DFT results

Compound & Space group & System & Method & Remark & Result \\
\hline
Cu$_{2}$Au & P$\bar{3}$m1 & -3% strain along [0001], no Poisson relaxation & LDA & - & mean distance to the closest neighbouring atom 2.473 Å; shortest Cu–X distance (X in the first shell) 2.398 Å; largest Cu–ligand distance in the first coordination shell 2.720 Å \\
Pt$_{2}$GeSi & Pmc2$_{1}$ & - & SevenNet-0 (machine-learned potential) & without LO-TO splitting & ω$_{max}$(Γ) 366 cm^-1 \\